First-principles data

adsorbate-free 4H-SiC(112̄0) surface, surface C atom (bonded to H and 3 Si; level with the adsorbate-free surface's top heavy atom) beside reacted HCl (split into Cl (on Si) and H (on C)), coverage 0.93 per nm² by r2SCAN+rVV10 (remark: other products may be lower) => C-H bond distance 1.09 angstrom, smallest bond length d(C–Si) 1.82 angstrom, maximum C–Si bond length 1.98 angstrom
bare monoclinic ZrO2(-111), C atom (in C12H29N3Ta; bonded to 3 H and C; C-C 1.52 Å; one of 6 alike) of reacted Ta(NtBu)(NEt2)3 (split into C12H29N3Ta (on O and Zr) and C4H10N (on Zr)), coverage 0.56 per nm² by r2SCAN+rVV10 (remark: other products may be lower) => C-H bond distance 1.09 angstrom, vertical distance above the highest heavy atom of the adsorbate-free surface 3.0 angstrom
hydroxylated anatase TiO₂(001) surface (4.7 terminal OH/nm²), C atom (in C2H3O2; bonded to 3 H and C) of the adsorbed product of the step OH* + AcOH → OAc* + H2O, coverage 0.78 per nm² by r2SCAN+rVV10 (remark: the real surface's full reconstruction is left out; the product may have lower forms) => C-H bond distance 1.09 angstrom, carbon–carbon bond length 1.49 angstrom, vertical distance above the highest heavy atom of the adsorbate-free surface 1.8 angstrom
bare hexagonal La2O3(0001), C atom (bonded to 3 H and C; one of 2 alike) of intact adsorbed acetylacetone (enol), coverage 0.83 per nm² by r2SCAN+rVV10 (remark: at best metastable, as a reacted form is lower) => C-H bond distance 1.09 angstrom, carbon–carbon bond length 1.52 angstrom, vertical distance above the highest heavy atom of the adsorbate-free surface 2.7 angstrom